DFT results

Q: What does r2SCAN meta-GGA give for CuO₃Ta (C2/m)?
A: The enthalpy of formation is -2.28 eV/atom.